Calculated properties

- orthorhombic CsFeUSe$_3$ in Cmcm, no. 63: r²SCAN+rVV10 magnetization M 0.17 μB per atom
- orthorhombic MnTe (manganese telluride) in Pnma, no. 62: r²SCAN+rVV10 shifted to the HSE06 gap static refractive index n(0) 2.59, ion-clamped dielectric constant 6.70, index of refraction at 589 nm 2.84, optical birefringence (λ → ∞) 0.060, optical anisotropy Δn (589 nm) 0.100, Abbe number V$_d$ 7.3; vs measured: MnTe (P63/mmc): refractive index 3.26 (at 589 nm); MnTe (hexagonal, P63/mmc): electronic permittivity 11.5 (single crystal, 300 K, unpolarised light, Kramers-Kronig of IR reflectance)